Simulation summary

crystal & symmetry & theory & calculated band gap [eV] \\
\hline
rhombohedral CuAl₄ & R3̄m & optPBE-vdW & 0.00 \\